Computed values

gas-phase dissociative ionization e⁻ + CuCp(NH3) → CuCp + NH3⁺ + 2 e⁻
functional: B2GP-PLYP-D3(BJ)//ωB97X-D3(BJ)
remark: not checked against measurements
thermodynamic threshold (T = 0 K): 11.56 eV

ZB GaAs, Zn_Ga center, charge -1, atom: Ga with 4 As at 2.43 to 2.47 Å, 4.0 Å from the defect
functional: r²SCAN
ground-state q_Bader(Ga): 0.66 e
change in Ga Bader charge relative to the perfect crystal: -0.01 e

amorphous multicomponent oxide with In, Ga and Zn cations in a mole ratio of 1:1:2, O atom (bonded to 2 In, 1 Ga and 1 Zn at 1.84 to 2.22 Å), defect-free, melt-quenched sample 1
functional: r²SCAN
remark: such values missed their lab check; a learned potential made the glass
NQCC C_Q for ¹⁷O: -3.65 MHz
η (EFG): 0.19

4H-SiC, Fe_Si center, 4H polytype, charge +2, spin 1, on the hexagonal site of Si, about C3v symmetry, nucleus: Si with 4 C at 1.87 to 1.93 Å, 3.11 Å from the atom with the most spin, mean of 3 alike
functional: DD-PBE0 on HSE06 geometries
remark: may be spin-contaminated
∫(ρ↑ − ρ↓) dV over the atom's Voronoi cell: 0.012 electrons

the second intermediate in the aqueous cleavage of the Si-Si bond of Si(SiH3)F2-SiH3 (a cluster model of silicon) by F⁻, 3 further explicit waters, etchant at 1 mol/L, associative path; at this point: with the bond broken and a new group on the center
functional: B3LYP-D4/C-PCM
Si-Si bond distance (bond to the leaving group): 3.818 Å

gaseous RhHCl2⁺, quartet, rearranged, cation of: dichlorohydridorhodium
functional: ωB97X-D3(BJ)
Hirshfeld atomic charge of Rh: 0.69 e
Hirshfeld atomic charge of H: 0.20 e
least positive chlorine partial atomic charge (Hirshfeld): -0.01 e
most positive Hirshfeld charge on a single Cl atom: 0.13 e
Hirshfeld Nα − Nβ for the Rh atom: 2.42
Hirshfeld Nα − Nβ for the H atom: 0.00

Ti2PbC (P63/mmc)
functional: r²SCAN
length of lattice vector a: 3.215 Å
unit cell dimension c: 13.918 Å
expt.: a = 3.2, c = 13.81 Å (MAX phase)

alpha-quartz SiO2, H_i-O_i pair, total magnetic moment 1 μB for q = 0 and 0 μB for q = -1, metastable configuration at q = 0
functional: DD-r2SCAN
total mass-weighted distortion ΔQ (0/-1): 13.13 amu^½ Å
maximum atomic displacement between charge states 0 and -1: 2.40 Å

cubic diamond (C), V_C-H_i pair, charge -1, spin 1, about C3v symmetry, nucleus: C with 4 C at 1.50 to 1.55 Å, 1.5 Å from the atom with the most spin, mean of 6 alike
functional: PBEsol on HSE06 geometries
carbon-13 contact hyperfine coupling: -4.64 MHz
dipolar ¹³C hyperfine coupling constant T (A∥ = a_iso + 2T): 1.11 MHz
∫(ρ↑ − ρ↓) dV over the atom's Voronoi cell: 0.010 electrons

H2S adsorbed on bare Si0.5Ge0.5(100), with buckled dimers (p(2×2)), coverage 0.82 per nm², intact
functional: HSE06-D3//r2SCAN+rVV10
remark: the same calculation in r2SCAN+rVV10 missed its lab check; one random arrangement of the alloy; at best metastable, as a reacted form is lower in r2SCAN+rVV10
E_slab+ads − E_slab − E_ads,free: -1.04 eV

CH3CNCH3* → CH3NCCH2* + H* on the Sc/Si-terminated ScSi(010) surface (lattice constants c < a < b)
functional: RPBE//rev-vdW-DF2
remark: not checked against measurements; the program warned about an electronic state
energy of reaction with all species adsorbed separately: 0.05 eV

tetragonal (P42/nmc) Hf0.5Zr0.5O2 with La on 12.5% of the cation sites, Si on 6.25% of the cation sites and compensating vacancies on 3.12% of the O sites, stress-free, one quasi-random Hf13Zr13La4Si2O62 cell
functional: r2SCAN+rVV10
remark: not checked against measurements; the tetragonal cell is distorted, and is tetragonal only on average
VRH bulk modulus: 191 GPa
arithmetic mean of the Voigt and Reuss shear moduli: 60 GPa

gas-phase electron-impact dissociative ionization Mn(OH)(CO)3 + e⁻ → OH⁺ + Mn(CO)3 + 2e⁻
functional: B2GP-PLYP-D3(BJ)//ωB97X-D3(BJ)
remark: not checked against measurements; the double hybrid and the other functionals disagree; spin-contaminated
thermodynamic threshold (T = 0 K): 18.11 eV

oxygen interstitial (O_i) in a-In-Ga-Zn-O with In:Ga:Zn = 1:1:4, at a site where it rests at charge 0 as a peroxide ion, with O bonded to Zn at 2.02 Å, Zn at 2.06 Å, In at 2.62 Å, and O bonded to Zn at 2.03 Å, Zn at 2.05 Å, Zn at 2.10 Å
functional: HISS
remark: a learned potential made the glass; not checked against measurements, and a related check on crystals missed; a single hole may be bound too weakly; one site in one model
transition level ε(0/-) measured down from the CBM: 0.69 eV
transition level ε(-/2-) measured down from the CBM: 1.36 eV
transition level ε(0/-) measured from the VBM: 2.59 eV
transition level ε(-/2-) measured from the VBM: 1.92 eV

amorphous HfO2 with 6.7 OH per nm², (cyclopentadienyl)tris(dimethylamido)hafnium adsorbed on a full inhibitor layer of (dimethylamino)trimethylsilane (bound by SiMe3(NMe2) + H* → SiC3H9* + C2H7N; 2.5 per nm²), 1.19 nm² cell, gas at 10 Pa
functional: transition-state theory on ωB97M-V//r2SCAN+rVV10
remark: not checked against measurements; one patch of a glass that a learned potential made; with estimated vibrations
log10 of the equilibrium fractional coverage by the intact molecule at 250 °C, ignoring reactions: -6.3

RuCp adsorbed on Ru(0001) precovered with 3.9 O per nm², periodic surface cell of 1.02 square nanometres
functional: rev-vdW-DF2
remark: this method missed its lab check on clean surfaces
ΔEf (vs. Ru(s), CH4(g), H2(g)): 5.48 eV
change in adsorption energy relative to the clean surface (positive = weaker binding): 0.53 eV

substitutional Mg on the Ga site at the 180° domain wall lying in the (10-10) plane of wurtzite GaN, IDB* boundary (zigzag), defect carrying charge -1, sheet density of one defect per 99 Å²
functional: PBEsol on r2SCAN+rVV10 geometries
remark: not checked against measurements; uncorrected for its images' field, which can attract the wall
Eb to the domain wall (positive if attractive): 0.091 eV
abs(ΔE) between the two domains: 0.000 eV

diamond-cubic Ge (Fd-3m), H_Ge center
functional: DD-RSH-CAM
remark: an unsure finite-size correction; spin-orbit coupling matters here, and is left out; may be too deep; a charge may not be stable; this method missed its lab check
transition level ε(-/2-) measured from the VBM: 0.37 eV
transition level ε(-/2-) measured down from the CBM: 0.34 eV

amorphous InGaZnO4 (a-InGaZnO4), O atom (bonded to 2 In, 1 Ga and 1 Zn; 3.71 Å from the defect) at interstitial H (charge +1; as a hydroxyl; nearest metals Ga at 2.3 Å, Zn at 2.5 Å, Zn at 2.5 Å, In at 2.6 Å and Zn at 2.7 Å)
functional: r²SCAN
remark: not checked against measurements; a learned potential made the glass; without the cell's charged background, about 0.2 eV higher per unit of positive charge; with the core hole its sign may differ
initial-state O 1s binding energy relative to the average for oxygen in the defect-free film: 0.59 eV
O 1s BE shift (initial state only, same atom, defective minus pristine): 0.18 eV

wurtzite Al0.67Sc0.33N with 8.33% Y on the cation sublattice, (0001) thin film under 0% biaxial strain, one quasirandom Al28Sc16Y4N48 supercell, monodomain state
functional: DFT-LDA
remark: not checked against measurements
stiffness coefficient C11: 277 GPa
stiffness coefficient C12: 158 GPa
stiffness coefficient C13: 140 GPa
stiffness coefficient C33: 176 GPa
stiffness coefficient C44: 96 GPa

the aqueous cleavage of the Si-O bond of SiF3-OB(OH)2 (a cluster model of borosilicate glass) by water, 3 further explicit waters, in pure water, associative path
functional: ωB97M-V/SMD//B3LYP-D4
remark: this method missed its lab check; in ωB97M-V/SMD it lies below a neighboring minimum, so is no barrier from that side
ΔG‡(TS2, H transfer) measured from the separated reactants at 25 °C: 5.9 kJ/mol
fourth transition-state free energy with respect to infinitely separated reactants (silicon–oxygen bond cleavage, 25 °C): 15.7 kJ/mol

gaseous GaI2⁻, anion of: gallium diiodide
functional: ωB97M-V//ωB97X-D3(BJ)
multiplicity of the most stable spin state: 1

cluster of 2 Bi atoms on the 2×1-reconstructed Si(100) surface with one H adsorbed on each dimer atom, prior to any reaction with the substrate
functional: rev-vdW-DF2
remark: the same calculation in r2SCAN+rVV10 missed its lab check
energy of the heaped or upright form less the flat-lying form: 0.00 eV

surface-hydroxylated α-Al2O3(0001) with bridge-bonded OH at an areal density of 15.3 nm⁻², band of the O-H stretch of weakly hydrogen-bonded OH bonded to two Al (mixed with the O-H stretch of hydrogen-bonded OH bonded to two Al; one mode per cell) at the reacting site before the step O-H* + O-MoF5* → (O)2MoF4* + HF (earlier: MoF6 binds at O-H and loses F as HF), slab model with a cell area of 1.4 nm²
functional: rev-vdW-DF2
d_avg of the bonds involved in the stretching mode: 0.973 Å

N on O's site in amorphous Ga2O3, charge 0, with N bonded to Ga at 1.90 Å, Ga at 1.95 Å, Ga at 2.00 Å
functional: r²SCAN
remark: a learned potential made the glass
AIM charge q(N) of that atom: -1.18 e

gas-phase insertion Pt(CH3)2(cod) + SiCl2 → Pt(SiCl2CH3)(CH3)(cod), cod: 1,5-cyclooctadiene
functional: PBE0-D3(BJ)//ωB97X-D3(BJ)
remark: the same calculation in ωB97M-V missed its lab check on activation energies
enthalpic barrier at 298 K from infinitely separated reactants along the singlet reaction path: -69.6 kJ/mol

amorphous Si3N4 with 4.3 NH2 and 4.3 NH per nm², tetrakis(dimethylamido)titanium adsorbed on a full inhibitor layer of acetic acid (bound by AcOH + NH2* → C2H3O2* + NH3; 4.3 per nm²), 1.16 nm² cell, gas at 10 Pa
functional: transition-state theory on r2SCAN+rVV10
remark: not checked against measurements; one patch of a glass that a learned potential made; the slab has a lower form; with estimated vibrations
log10 of the equilibrium fractional coverage by the intact molecule at 250 °C, ignoring reactions: -7.3

amorphous multicomponent oxide with In, Ga and Zn cations in a mole ratio of 2:3:1, In atom (bonded to 5 O; 3.85 Å from the defect) at interstitial H (charge -1; as a hydroxyl; nearest metals Ga at 2.3 Å, Ga at 2.4 Å, Ga at 2.5 Å, In at 2.5 Å and In at 2.8 Å)
functional: HSE06 on r2SCAN geometries
remark: such values missed their lab check, which had only other elements; a learned potential made the glass; it may ionize in a larger cell; metals trap two of the electrons, and in HSE06 such forms are almost never as stable as charge +1
¹¹⁵In quadrupolar coupling constant C_Q: -190 MHz

the gas-phase dissociation SnHMe2 → SnMe2 + H
functional: CCSD(T)//ωB97X-D3(BJ)
remark: not checked against measurements
bond dissociation energy at 0 K: 1.92 eV

amorphous oxide of In and Zn in the atomic ratio 1:2, O atom (bonded to 2 In and 1 Zn; 3.33 Å from the defect) at an O vacancy (charge 0; the missing O was bonded to 2 In and 3 Zn; nearest metals Zn at 2.0 Å, In at 2.0 Å, Zn at 2.1 Å, In at 2.2 Å and Zn at 2.5 Å)
functional: r²SCAN
remark: not checked against measurements; a learned potential made the glass; it may ionize in a larger cell; with the core hole its sign may differ
initial-state O 1s binding energy relative to the average for oxygen in the defect-free film: -0.41 eV
O 1s BE shift (initial state only, same atom, defective minus pristine): -0.04 eV

hcp Pb (P63/mmc)
functional: HSE
remark: not checked against measurements; the lattice has imaginary phonons at 295 K in one or more functionals
product of bulk resistivity and electron mean free path for current along a, with constant mean free path: 8.95 ×10⁻¹⁶ Ω m²
(ρ₀λ)_c, constant mean free path: 7.87 ×10⁻¹⁶ Ω m²
ρλ averaged over directions at constant λ: 8.56 ×10⁻¹⁶ Ω m²

TiHCpCl2 adsorbed on Al-terminated Al3Ti(110)
functional: optB88-vdW//rev-vdW-DF2
remark: the same calculation in rev-vdW-DF2 missed its lab check
formation energy referenced to solid Ti and gas-phase CH4, HCl and H2: 0.32 eV